Computed values

compound & space group & system & theory & remark & magnetic moment [μ_B/atom] & measured \\
\hline
CaCr2O5 & P21/m & - & DFT (PBEsol) & not the ground state & 0.01 & - \\
orthorhombic FeWSc & No. 74 & - & MGGAC & - & 0.29 & - \\
hexagonal VNb$_{3}$Te$_{8}$ & No. 187 & - & DFT (LDA) & - & 0.00 & - \\
hexagonal MnB$_{2}$ & No. 191 & -1.2% uniaxial strain along [0001] & DFT (LDA) & - & 0.00 & unstrained MnB2 (AlB2 type, P6/mmm): saturation moment per atom = 0.0633 μB \\